amorphous In-Ga mixed oxide with a molar In-to-Ga ratio of 1:1, H atom (of a hydroxyl; nearest O at 0.979 and 2.12 Å; its O has Ga at 2.15 Å (which has 5 O), In at 2.16 Å (5 O), In at 2.35 Å (6 O)) at interstitial H (charge +1; as a hydroxyl; nearest metals Ga at 2.5 Å, In at 2.6 Å, In at 2.9 Å, Ga at 3.1 Å and Ga at 3.2 Å) | HSE06 on r2SCAN geometries (remark: such values missed their lab check, which had only other elements; a learned potential made the glass) | electric quadrupole coupling constant C_Q of the ²H nucleus 0.258 MHz | η (EFG) 0.07
reaction Si2Cl6* → 2 SiCl3* on Si-terminated C54-TiSi2(111) precovered with 8.8 Si per nm², 1.36 nm² cell | harmonic transition-state theory on RPBE//rev-vdW-DF2 (remark: DFT didn't follow the whole path) | log10 kb (s⁻¹ per site, unit coverages) at 300 °C -9.3 | log10 of the reaction probability per incident gas molecule at 300 °C -22.4